When InAl2P3 [C2/m] is calculated with PET-OMAD-S (machine-learned potential), the volume per atom is 22 Å³/atom.
We ran GGA-PBEsol on ordered K0.8Na0.2At [R-3m] and found that its volume per atom is 44 Å³/atom.
When a calcium-for-barium substitution (Ca(Ba)) in BaOsF6 [R-3m] (1/4 substitution) is calculated with HSE12, the theoretical energy separation between the highest filled and lowest empty states is 2.818 eV, the total spin magnetic moment of the cell is 8 μB and the largest atomic spin magnetic moment is 1.266 μB.
When the (0001) facet of ScVO3 [R-3] (9.3 Å thick film) is calculated with AM05, the net magnetization is 0.4 μ_B/atom.
We ran HSE on a neutral Hg-on-Cd antisite in CdHgZn2S4 [I-4] (32-atom cell, from the pure elements) (remark: doubtful: it includes the strain energy of another functional's geometry) and found that its E_form is 1.1 eV.
We ran HSE06+D3 on MgMoF6 [C2/m] and found that its unit-cell edge length a is 5.018 Å, its lattice parameter c is 5.012 Å, its density is 3.761 g cm⁻³, its nearest-neighbor distance averaged over all atoms is 1.957 Å, its interaxial angle β in the conventional cell is 102.3 ° and its average interlayer spacing is 4.208 Å.
When Pt4NaNi11 [P4/mmm] (intermediate defect pair) is calculated with r²SCAN, the density of electronic states g(E) within roughly 0.4 eV on either side of the Fermi level is 1.017 states/eV per atom, the degree of spin polarisation around E_F is -70.45 %, the total spin magnetic moment of the cell is 21.15 μB, the largest atomic spin magnetic moment is 1.021 μB and the pair interaction energy (negative = attractive) is -0.254 eV.
We ran r²SCAN+rVV10 on a neutral Nb vacancy in Ba3Nb2TiO9 [P-3m1] (30-atom cell, from the pure elements) (remark: doubtful: it includes the strain energy of another functional's geometry) and found that its E_form is 6.2 eV.
When the (11-20) facet of NaLuSe2 [R-3m] (10.0 Å thick film) is calculated with TM, the E_vac − E_CBM is 3.0 eV.
We ran GGA-PBEsol on ordered Mn3Ge0.5Sn0.25Si0.25 [Fm-3] and found that its incompressibility is 226 GPa.
We ran r²SCAN+rVV10 on the (11-20) facet of TiPdGe [P6_3mc] (8.4 Å thick film) (remark: doubtful: the average over energy may be far from the value at the Fermi level itself, and can even change the other way) and found that its density of electronic states g(E) within roughly 0.2 eV on either side of the Fermi level is 0.621 states/eV per atom.
When PtNi4CuAl6 [P4mm] is calculated with vdW-DF2, the density of electronic states g(E) within roughly 0.4 eV on either side of the Fermi level is 0.338 states/eV per atom.
We ran GGA-PBEsol on Mg3PdZn [C2/m] and found that its volume per atom is 17 Å³/atom.
When the (1 1 0) facet of AgCu4 [I4/mmm] (3.8 Å thick film) is calculated with EAM (force field), the surface energy γ is 1.2 J/m^2.
We ran MN15-L on CaH4O2BrCl [Cm] and found that its energy at which optical absorption first reaches 10 per micrometre is 5.696 eV, its 589 nm reflectivity is 5.503 %, its optical constant n at 589 nm is 1.613, its k (589 nm) is 0.000, its optical constant n at 193 nm is 1.976 and its k (193 nm) is 0.294.
We ran r²SCAN on a cadmium-for-silicon substitution (Cd(Si)) in eulytite (Bi4Si3O12) (1/6 substitution) and found that its ΔE_sub is 10.0 eV.
We ran PET-OMat-S (machine-learned potential) on a gallium-for-silicon substitution (Ga(Si)) in ZrSiO4 [I4_1/amd] (1/6 substitution) and found that its ΔE_sub is 5.3 eV.
When the (0 1 0) facet of NbRu3Ni2Al4 [Amm2] (8.4 Å thick film) is calculated with r²SCAN, the surface energy γ is 2.2 J/m^2.
We ran r²SCAN on a (110)-oriented slab of ScTiCo2 (roughly 8 angstroms thick) (remark: doubtful) and found that its work function is 4.0 eV.
When Sb substituting for Si (site 5 of 5) in VMo4Si10 [I4/mmm] (10% Sb) is calculated with optB88-vdW, the density of electronic states g(E) within roughly 0.4 eV on either side of the Fermi level is 0.200 states/eV per atom.
We ran TM on the (110) surface of NbRh2Al [P4/mmm] (6.1 Å film) and found that its density of electronic states g(E) within roughly 0.2 eV on either side of the Fermi level is 0.658 states/eV per atom.
When Ta substituting for Cu in ilmenite-type CuVO3 [R-3] (1 in 8) is calculated with B3PW91 (remark: doubtful), the theoretical maximum gap around the Fermi energy is 0.807 eV and the theoretical energy separation between the highest filled and lowest empty states is 0.807 eV.
When the (1 1 0) facet of ordered RuGe0.5Si0.5 [Fm-3m] (8.4 Å thick film) is calculated with GGA-PBEsol, the surface energy γ is 1.7 J/m^2.
When the (0 1 0) facet of Ca2PtAu [Amm2] (5.8 Å thick film) is calculated with r²SCAN+D3(BJ)-ATM, the density of electronic states g(E) within roughly 0.2 eV on either side of the Fermi level is 0.373 states/eV per atom.